Calculations on ScNi4Ag in F-43m (on the lattice of NdNi4Ag) with DFT (PBEsol) yield a nearest-neighbor distance averaged over all atoms of 2.583 Å and a ⟨d_NN⟩ (Sc site, 16-fold coordination) of 2.899 Å.
Calculations on YGaOSe2 in P4/nmm (on the lattice of YInOSe2) with HSE06 hybrid DFT yield a nearest-neighbor distance averaged over all atoms of 2.374 Å and a ⟨d_NN⟩ (Ga site, 6-fold coordination) of 2.704 Å.
Calculations on NaGaSnO4 in I-4 (on the lattice of NaGaGeO4) with r2SCAN meta-GGA yield a nearest-neighbor distance averaged over all atoms of 1.900 Å and a ⟨d_NN⟩ (Sn site, 4-fold coordination) of 1.945 Å.
Calculations on Sc2ZnGeO6 in R3 (+1.8% shear strain between [11-20] and [1-100]) with r2SCAN meta-GGA yield a nearest-neighbor distance averaged over all atoms of 1.947 Å, a shortest Sc–X distance (X in the first shell) of 2.051 Å and a maximum distance from Sc to its first-shell neighbors of 2.173 Å.